{"formula": "Pb5 Se7 Sn2", "sg": "P-1, no. 2", "case": "In substitutional on Sn, 1 in 4", "xc": "PET-OMat-S (machine-learned potential)", "substitution energy [eV]": 0.11}
{"formula": "Al5 As6 In1", "sg": "Pm, no. 6", "xc": "r2SCAN meta-GGA", "formation energy from the elements [eV atom⁻¹]": -0.58}
{"formula": "O6 Ru2 Sr1", "sg": "P-31m, no. 162", "case": "(10-11) surface, 13.5 Å film", "xc": "MACE-MPA-0 (machine-learned potential)", "E_surf [J/m^2]": 0.59}
{"formula": "As1 Ga3 P2", "sg": "P63mc, no. 186", "case": "neutral As vacancy, 36-atom cell", "xc": "HSE06 hybrid DFT", "calculated energy of the lowest unoccupied state relative to the highest occupied state [eV]": 0.000, "maximum spin magnetic moment on a single atom [Bohr magnetons]": 0.130}
{"formula": "O4 Sr2 Ta1", "sg": "I4/mmm, no. 139", "case": "neutral O vacancy (next to 2 Ta), 35-atom cell, from the pure elements", "xc": "MACE-MPA-0 (machine-learned potential)", "formation energy E_f [eV]": 4.74}
{"formula": "La5 Pb3 Sb1", "sg": "P63/mcm, no. 193", "case": "neutral Sb vacancy, 36-atom cell, from the pure elements", "xc": "r2SCAN meta-GGA", "formation energy E_f [eV]": 2.21}
{"formula": "Al1 As2 In2 P1", "sg": "P-3m1, no. 164", "case": "(10-10) surface, 10.0 Å film", "xc": "r²SCAN+SOC", "electronic density of states near the Fermi level (within about 0.2 eV) [states/eV per atom]": 0.267}
{"formula": "Rh8 Ti1", "sg": "I4/mmm, no. 139", "xc": "HSE06 hybrid DFT", "electronic density of states near the Fermi level (within about 0.2 eV) [states/eV per atom]": 0.688}
{"formula": "Bi4 O11 V2", "sg": "P-1, no. 2", "xc": "HISS", "calculated widest band gap in the vicinity of the Fermi level [eV]": 3.764, "calculated energy of the lowest unoccupied state relative to the highest occupied state [eV]": 3.764}
{"formula": "S2 Se2 Si1 Sn2", "sg": "Cm, no. 8", "xc": "HSE06 hybrid DFT", "remark": "doubtful: the cells may differ in a second way, such as a distortion that only some of them made, so their differences needn't come from the stated change", "hole effective mass mh* harmonically averaged over directions [m₀]": 0.478}
{"formula": "Sc5Ag4Al", "sg": "P4/mmm", "case": "neutral Sc-on-Ag antisite (14-fold site), 40-atom cell, from the pure elements", "xc": "PET-MAD-S 1.6 (machine-learned potential)", "formation energy E_f [eV]": 1.13}
{"formula": "Ge1 Hf1", "sg": "Cmcm, no. 63", "case": "(010) surface, 10.0 Å film", "xc": "r2SCAN meta-GGA", "nearest-neighbor distance averaged over all atoms [Å]": 2.711, "distance between the top and bottom atomic planes of the slab [Å]": 7.944, "smallest interatomic separation [Å]": 2.700}
{"formula": "anti-ThCr2Si2-type La2BiO2", "case": "Pd substitutional on Bi, 1 in 5", "xc": "HSE06 hybrid DFT", "electronic density of states near the Fermi level (within about 0.4 eV) [states/eV per atom]": 0.114}
{"formula": "Ge2 Hf3", "sg": "P4/mbm, no. 127", "case": "Mo substitutional on Ge, 1 in 12", "xc": "HSE06 hybrid DFT", "remark": "doubtful: it includes the strain energy of another functional's geometry", "substitution energy [eV]": 3.23}
{"formula": "Hf1 N2 Nb1", "sg": "P-6m2, no. 187", "case": "B substitutional on N (next to 3 Hf and 3 Nb), 1 in 24", "xc": "SOGGA", "electronic density of states near the Fermi level (within about 0.4 eV) [states/eV per atom]": 0.285}
{"formula": "La3 Sc1 Zn4", "sg": "P4/mmm, no. 123", "case": "(110) surface, 9.8 Å film", "xc": "DFT (PBEsol)", "WF [eV]": 3.05}